1. CaMnBi2 in P4/nmm, (100) surface, ending in CaMnBi2 over CaMnBi2: r2SCAN+rVV10 tensile surface stress averaged over directions 0.6 N/m
2. hexagonal Au5Rb in No. 191, (0001) surface plane, top layer a half-occupied layer of RbAu2, then 3 Au: r2SCAN meta-GGA tensile surface stress averaged over directions 1.9 N/m
3. NaCl-type lanthanum mononitride, (210) surface plane, top layer LaN, then LaN: r2SCAN meta-GGA tensile surface stress averaged over directions 0.4 N/m
4. Nb3Cr3C in Fd-3m, (100) surface, ending in half a plane of Cr2C2 over 2 Cr: r2SCAN meta-GGA tensile surface stress averaged over directions 0.1 N/m
5. A15 Nb3Ge in Pm-3n, (211) surface, ending in Nb over NbGe: r2SCAN meta-GGA tensile surface stress averaged over directions 1.6 N/m
6. tetragonal Os4SmB4 in No. 86, (110) surface plane, top layer a half-occupied layer of Sm, then B: r2SCAN meta-GGA tensile surface stress averaged over directions 0.3 N/m
7. orthorhombic HgSrGeSe4 in No. 40, (110) surface plane, top layer 2 Se, then 2 Se and Hg: r2SCAN+rVV10 tensile surface stress averaged over directions 0.7 N/m
8. tetragonal In2Se5 in No. 87, (101) surface plane, top layer Se, then In, Se and Se: r2SCAN+rVV10 tensile surface stress averaged over directions -0.3 N/m
9. filled beta-manganese Co2Mo3N, (100) surface plane, top layer Mo, then Co: r2SCAN meta-GGA tensile surface stress averaged over directions 1.4 N/m
10. NaCl-type neodymium monobismuthide, (110) surface plane, top layer a half-occupied layer of NdBi, then NdBi: r2SCAN+rVV10 tensile surface stress averaged over directions 0.5 N/m
11. orthorhombic AuMg2 in No. 62, (210) surface plane, top layer MgAu, then Mg: r2SCAN meta-GGA tensile surface stress averaged over directions 1.3 N/m
12. Y2Ru2Si2C in C2/m, (001) surface, ending in Si over Ru: r2SCAN meta-GGA tensile surface stress averaged over directions 1.0 N/m
13. L12 Ir3Sc in No. 221, (111) surface plane, top layer Ir3Sc, then Ir3Sc: r2SCAN meta-GGA tensile surface stress averaged over directions 2.8 N/m
14. cubic In3Pu in No. 221, (111) surface plane, top layer In3Pu, then In3Pu: r2SCAN meta-GGA tensile surface stress averaged over directions 0.6 N/m
15. orthorhombic PdY2Si3 in No. 69, (100) surface plane, top layer a half-occupied layer of Y, then PdSi3: r2SCAN meta-GGA tensile surface stress averaged over directions -0.3 N/m
16. Sn(SCN)F in Pnma, (011) surface, ending in Sn over NF: r2SCAN+rVV10 tensile surface stress averaged over directions 0.0 N/m
17. rhombohedral ScLiS2 in No. 166, (10-11) surface plane, top layer a half-occupied layer of Li, then S: r2SCAN meta-GGA tensile surface stress averaged over directions 0.2 N/m
18. orthorhombic Ag2K3F7 in No. 68, (001) surface plane, top layer 2 F, then K3Ag2F3: r2SCAN meta-GGA tensile surface stress averaged over directions 0.5 N/m
19. IrF3 in R-3c, (10-11) surface, ending in half a plane of Ir over F: r2SCAN meta-GGA tensile surface stress averaged over directions 0.4 N/m
20. monoclinic Ba2Nb6O21Te2 in No. 12, (001) surface plane, top layer a half-occupied layer of O, then Ba: r2SCAN meta-GGA tensile surface stress averaged over directions -1.1 N/m
21. trigonal Sc10Ge6C in No. 162, (10-10) surface plane, top layer 2 Ge, then 2 Sc: r2SCAN meta-GGA tensile surface stress averaged over directions 0.8 N/m
22. Y4MgAg2Zn in R-3m, (11-20) surface, ending in Y4MgAg2Zn over Y4MgAg2Zn: r2SCAN meta-GGA tensile surface stress averaged over directions 0.9 N/m
23. CoNi5 in C2/m, (100) surface, ending in 2 Ni over CoNi: r2SCAN meta-GGA tensile surface stress averaged over directions 1.6 N/m
24. V3(P2S6)2 in C2, (101) surface, ending in half a plane of S over 2 P, half a plane of S and V3S8: r2SCAN+rVV10 tensile surface stress averaged over directions 0.6 N/m